First-principles data

Compound; Symmetry; System; Theory; Remark; Result
polar orthorhombic HfO2; Pca21, #29; defect pair of carbon on the oxygen site and carbon on the oxygen site (C_O–C_O), charge +1, spin 1/2, on the O site with 4 Hf at a mean 2.18 Å and the O site with 4 Hf at a mean 2.18 Å, about C1 symmetry, nucleus: C with 1 C at 1.31 Å and 4 Hf at 2.23 to 2.58 Å, part of the defect and with the most spin; PBEsol on HSE06 geometries; the electron may be partly the host's own; "isotropic HFCC for ¹³C 4.12 MHz; dipolar ¹³C hyperfine coupling constant T (A∥ = a_iso + 2T) 24.5 MHz; local spin population from Voronoi analysis 0.273 electrons"
gaseous MoCl4Br; -; name: bromotetrachloromolybdenum; G0W0@ωB97X-D3(BJ)//ωB97X-D3(BJ); not checked against measurements; "binding energy of the occupied level numbered 7 from the HOMO, degenerate sets counted once 11.6 eV; binding energy of the occupied level numbered 8 from the HOMO, degenerate sets counted once 11.9 eV; binding energy of the occupied level numbered 9 from the HOMO, degenerate sets counted once 13.0 eV; binding energy of the occupied level numbered 10 from the HOMO, degenerate sets counted once 13.6 eV; binding energy of the occupied level numbered 11 from the HOMO, degenerate sets counted once 13.8 eV; binding energy of the occupied level numbered 12 from the HOMO, degenerate sets counted once 14.2 eV"
amorphous In-Ga-Zn-O (In:Ga:Zn = 1:2:1); -; "O atom (bonded to 3 Ga; 2.82 Å from the defect) at an O vacancy (charge 0; the missing O was bonded to 1 In and 3 Ga; nearest metals Ga at 1.4 Å, In at 2.0 Å, Ga at 2.3 Å, Ga at 2.6 Å and Ga at 3.5 Å)"; HSE06 on r2SCAN geometries; "such values missed their lab check; a learned potential made the glass"; NQCC C_Q for ¹⁷O 6.80 MHz
α-quartz SiO2; -; defect pair of arsenic on the silicon site and carbon on the oxygen site (As_Si–C_O), lowest-energy configuration for each charge state; HSE06; "the supercell may bias an open shell's anisotropy; not checked against measurements"; "ΔEf (q = 0) at a hydrostatic volume change ΔV/V0 = -1.5% 77 meV; ΔEf (q = 0) at a hydrostatic volume change ΔV/V0 = +1.5% -68 meV; E_form(ε_biax = -2%) − E_form(ε_biax = 0), (001) plane, q = 0 305 meV; E_form(ε_biax = +2%) − E_form(ε_biax = 0), (001) plane, q = 0 -246 meV; formation energy at -1% strain under [100] uniaxial stress relative to the unstrained crystal, charge state 0, energetically most favourable orientation 7 meV; formation energy at +1% strain under [100] uniaxial stress relative to the unstrained crystal, charge state 0, energetically most favourable orientation -99 meV"
monoclinic Ga2O3; -; defect pair of calcium on the gallium site and tin on the gallium site (Ca_Ga–Sn_Ga), lowest-energy configuration for each charge state; HSE06; "the supercell may bias an open shell's anisotropy; not checked against measurements"; "ΔEf (q = +1, EF = E_VBM) at a hydrostatic volume change ΔV/V0 = -1.5% 304 meV; ΔEf (q = +1, EF = E_VBM) at a hydrostatic volume change ΔV/V0 = +1.5% -322 meV; strain-induced shift in formation energy under +2% in-plane biaxial strain on (001), q = +1, EF = E_VBM -551 meV; formation energy relative to the unstrained crystal at -1% strain under [100] uniaxial stress, charge +1, Fermi energy at the valence band edge 63 meV; formation energy relative to the unstrained crystal at +1% strain under [100] uniaxial stress, charge +1, Fermi energy at the valence band edge -60 meV"
hydrogen interstitial in a-SnO2; -; mean of the values at the individual sites; DD-PBE0 + transition-state theory with r2SCAN prefactors; "a learned potential made the glass; not checked against measurements; only 6 of 18 sites gave a value; in r2SCAN it would probably ionise first at some sites"; "log10 rate constant (s⁻¹) at 100 °C for M–H → M′–H transfer over the lowest barrier, q = -1 1.9; log10 rate constant (s⁻¹) at 250 °C for M–H → M′–H transfer over the lowest barrier, q = -1 5.0; log10 rate constant (s⁻¹) at 400 °C for M–H → M′–H transfer over the lowest barrier, q = -1 6.7"
reaction Ir(EtCp)(cod)* → Ir(cyclo[C(CHCH3)CHCHCHCH])(cod)* + H* on Ir(211) precovered with 7.7 O per nm²; -; 1.82 nm² cell, cod: 1,5-cyclooctadiene; optB88-vdW//rev-vdW-DF2; "the same calculation in rev-vdW-DF2 missed its lab check on clean surfaces' barriers; the clean surface was searched harder than the layer; it binds differently on the clean surface"; coverage-induced shift of the transition-state energy from its clean-surface value, both relative to the gas phase 2.04 eV
tungsten carbide (WC); P-6m2, #187; structure type WC, shear plane (0001), shear direction [1-100], constant hydrostatic stress 2 GPa (tensile), other σij relaxed, τ and γ taken from the hydrostatic state; r2SCAN; -; "length of the most stretched W–C bond at 0% shear strain 2.203 Å; length of the most stretched W–C bond at 1.4% shear strain 2.218 Å; length of the most stretched W–C bond at 3.5% shear strain 2.244 Å; length of the most stretched W–C bond at 7% shear strain 2.291 Å; length of the most stretched W–C bond at 10.5% shear strain 2.352 Å; length of the most stretched W–C bond at 12.2% shear strain 2.392 Å"
2H-AlN; -; defect pair of calcium on the aluminum site and magnesium on the aluminum site (Ca_Al–Mg_Al), charge +1, spin 3/2, about Cs symmetry, nucleus: Mg with 4 N at 1.98 to 2.11 Å, part of the defect, 2.11 Å from the atom with the most spin; HSE06; "a state with opposed spins is lower; the ground state is unsure"; "²⁵Mg NQCC 14.5 MHz; quadrupolar asymmetry parameter ηQ 0.33; local spin population from Voronoi analysis 0.006 electrons; Ns↑ − Ns↓ in the atom's PAW sphere -0.002 electrons; Np↑ − Np↓ in the atom's PAW sphere 0.001 electrons; d-orbital spin population in the atom's PAW sphere 0.003 electrons"
amorphous In-Ga-Zn-O (In:Ga:Zn = 3:1:1); -; "Ga atom (bonded to 4 O; to 5 O without the defect; 2.44 Å from the defect) at an O vacancy (charge 0; the missing O was bonded to 1 In and 2 Ga; nearest metals In at 1.5 Å, Ga at 1.6 Å, Ga at 2.4 Å, Zn at 2.7 Å and In at 3.4 Å)"; r2SCAN; "not checked against measurements; a learned potential made the glass; with the core hole its sign may differ"; "Ga 1s binding energy shift in the initial-state approximation, relative to the Ga mean in the pristine film 0.02 eV; initial-state chemical shift of the Ga 1s XPS binding energy from the same atom's defect-free value 0.20 eV"
bilayer of GaSe-type Ga2SeTe (Se-Ga-Ga-Te from the bottom) on SnSe2 in AbC CbbC stacking; -; stacking sequence read from the bottom up, capital letters denote anions, lattice-matched by strain; optB86b-vdW; "not checked against measurements; rough, as the gap is nearly or fully closed; sensitive to the choice of valence shells"; "energy relative to AbC AccA stacking 84.85 meV per unit cell; d_int (distance between the layers' facing atomic planes) 3.810 Å"
H2O adsorbed on Mo(321) precovered with 1.2 C6H6 per nm²; -; 1.67 nm² cell; rev-vdW-DF2; -; "nearest-neighbour O_ads–Mo_surf distance 2.31 Å; max. O-H bond length (adsorbate) 1.00 Å"
F/Si(111) (1 ML, one F on each top Si); -; N atom (bonded to 2 C, and to Si of the surface) of intact adsorbed pyridine, adsorbed at a surface density of 0.87 × 10¹⁴ per cm²; r2SCAN+rVV10; an idealized termination; "nitrogen–carbon bond length 1.34 Å; r(N_ads–Si_surf) 1.95 Å; vertical offset Δz from the highest non-H atom of the pre-adsorption surface 0.5 Å"
adsorbate-free Cu(110) surface; -; ordered monolayer of the amine C6H7N (R-NH2 → RNH2*, R = phenyl), 4.46 molecules per square nanometre, with 2 in the computational cell; optB88-vdW on rev-vdW-DF2 geometries; "this kind of calculation missed its lab check; such changes were mostly too negative; noisy by about 0.05 eV; a thicker slab binds a little more weakly"; work function difference (coated minus uncoated) -1.72 eV
hydroxylated α-Al2O3(0001) (15.3 bridging OH/nm²); -; "Br atom (in AlBr; bonded to Al) of the adsorbed product of the step O-H* + O-AlBr2* → (O)2AlBr* + HBr (earlier: AlBr3 monomer binds at O-H and loses Br as HBr), adsorbed at a surface density of 0.73 × 10¹⁴ per cm²"; r2SCAN+rVV10; the product may have lower forms; "bromine–aluminum bond length 2.30 Å; vertical offset Δz from the highest non-H atom of the pre-adsorption surface 2.9 Å"
amorphous In-Ga-Zn-O (In:Ga:Zn = 1:4:1); -; "O atom (bonded to 2 In and 2 Ga; 2.99 Å from the defect) at an O vacancy holding one H (charge -1; as H on metal; the missing O was bonded to 2 Ga and 1 Zn; nearest metals Ga at 1.5 Å, Ga at 1.5 Å, Zn at 2.1 Å, Zn at 3.5 Å and Zn at 3.6 Å)"; r2SCAN; "such values missed their lab check; a learned potential made the glass; metals trap two of the electrons, and in HSE06 such forms are almost never as stable as charge +1; the sign means little, as η is near 1"; "NQCC C_Q for ¹⁷O 4.31 MHz; ηQ 0.90"
the gas-phase ligand exchange WOF4 + SiH3N(CH3)2 → WO(N(CH3)2)F3 + SiH3F; -; -; ωB97X-D3(BJ); -; "reaction entropy ΔSr (298 K, 1 bar) -2.0 J/(mol K); zero-point vibrational energy contribution to the heat of reaction -0.6 kJ mol⁻¹"
Ga-Zn-O in the amorphous phase (Ga:Zn at. ratio 2:1); -; O atom (neighbours Ga at 1.85 Å (which has 4 O), Ga at 1.86 Å (4 O), Ga at 1.98 Å (4 O)), melt-quench model no. 7, without defects, 1 eV smearing, energy calibration from the experimental ZnO peak position; r2SCAN with a full core hole; "not checked against measurements; a learned potential made the glass"; "O K-edge XAS peak cross-section (1st of 3 peaks) 1.19 Mb; σ_abs at O K-edge peak 2 of 3 0.99 Mb; photoabsorption cross-section σ at the 3rd of 3 O K-edge peaks 0.33 Mb"
4H-SiC; P63mc, #186; defect pair of antisite carbon on the silicon sublattice and chlorine on the carbon site (C_Si–Cl_C), at the h site of C and the k site of Si, spin moment 0 μB in charge state +1 and 1 μB in charge state 0; HSE06; "the carrier changes its orbital on the way; depends on the cell's size; from an extrapolated curve; such barriers missed their lab check, and real ones can be far lower"; classical electron capture barrier at charge +1 from the configuration coordinate diagram 0.00 eV
amorphous In-Ga-Zn-O (In:Ga:Zn = 2:1:2); -; O atom (neighbours Ga at 1.91 Å (which has 5 O), Zn at 1.97 Å (4 O), Zn at 2.01 Å (5 O), Zn at 2.06 Å (4 O)), melt-quench model no. 5, without defects, 1 eV smearing, energy calibration from the experimental ZnO peak position; LAK with a full core hole on r2SCAN geometries; "such values missed their lab check; a learned potential made the glass"; "X-ray absorption onset E_onset at the O K edge (0.25 Mb criterion) 532.53 eV; normalized first moment of the O K-edge XAS spectrum over 528–548 eV 538.85 eV; position of the 1st of 3 absorption peaks at the O K edge 534.3 eV; energy position of oxygen K-edge XANES peak 2 of 3 539.8 eV; hν at O K-edge XAS peak 3 of 3 544.2 eV"
formation of Mo(HBr)(NH2)* from Mo(NH3)Br* on the Mo/N-terminated (001) surface of β-Mo2N; -; -; harmonic transition-state theory on rev-vdW-DF2; "this method missed its lab check on barriers; the path's real top is probably higher; only an estimate, as no saddle converged"; "log10(k1/s⁻¹), forward step, T = 200 °C -12.1; log10(k1/s⁻¹), forward step, T = 300 °C -7.6; log10(k1/s⁻¹), forward step, T = 400 °C -4.4; decadic logarithm of the backward rate coefficient in s⁻¹ at 300 °C 5.7"
hafnium zirconium oxide (HfZrO4); Pc, #7; defect pair of aluminum on the zirconium site and tungsten on the hafnium site (Al_Zr–W_Hf), polar orthorhombic phase, Hf and Zr in alternate (001) planes, charge -3, spin 1, about C1 symmetry, nucleus: W with 6 O at 2.09 to 2.26 Å and 1 Zr at 2.77 Å, part of the defect and with the most spin; r2SCAN on HSE06 geometries; "transition-metal guests' couplings missed their lab check; the orbital term is left out, and may be large; the isotropic part lacks core polarization; in a test radical the isotropic part was over 25% off the all-electron value"; anisotropic ¹⁸³W hyperfine coupling constant b (A∥ = a + 2b) 5.58 MHz
clean monoclinic ZrO2(-111) surface; -; "Ta atom (in C12H29N3Ta; bonded to 3 N, and to O of the surface) of reacted Ta(NtBu)(NEt2)3 (split into C12H29N3Ta (on O and Zr) and C4H10N (on Zr)), adsorbed at a surface density of 0.56 × 10¹⁴ per cm²"; PBEsol ΔSCF on r2SCAN+rVV10 geometries; "not checked against measurements; other products may be lower; less sure for a transition metal in a compound"; core-level Ta 4f7/2 binding-energy shift (relative to Ta bonded to 4 N in gaseous Ta(NtBu)(NEt2)3) 1.11 eV
bare W(110) slab; -; "C atom (in C8H21N2Si; bonded to 2 H, N and C; C-N 1.46 Å, C-C 1.52 Å; one of 2 alike) of reacted SiH2(NEt2)2 (split into C8H21N2Si (on W) and H (on W)), adsorbed at a surface density of 0.67 × 10¹⁴ per cm²"; r2SCAN ΔSCF on r2SCAN+rVV10 geometries; "its lab check passed, but had no case like this; other products may be lower; the hole is probably overscreened in this small cell; a charge-transfer final state, so the main line may lie higher"; C 1s core-level binding energy (CLBE, Fermi-level reference, aligned to one measured peak) 285.99 eV
the reaction Rh(chd)* + O* → Rh(cyclo[CH2CHCHCHCHCH])* + OH* on Rh(100); -; chd: 1,3-cyclohexadiene; optB88-vdW//rev-vdW-DF2; "this method puts whole depositions too far uphill; a bond is so stretched that an adsorbate may be little more than its pieces"; energy of reaction with all species adsorbed separately -0.56 eV
SiFI3 on (131)-oriented C54 TiSi2 with a mixed Si/Ti terminating layer (crystal axes chosen so that a < b < c); -; -; detailed balance with unit sticking on r2SCAN+rVV10//rev-vdW-DF2; "the same calculation in rev-vdW-DF2 missed its lab check on binding energies; an adsorbate has partly split; close to its periodic image, so may depend on the cell's size; some starts fell apart, so it may be short-lived"; "lg(k_des/s⁻¹) at T = 200 °C -10.1; lg(k_des/s⁻¹) at T = 300 °C -5.5; lg(k_des/s⁻¹) at T = 400 °C -2.3"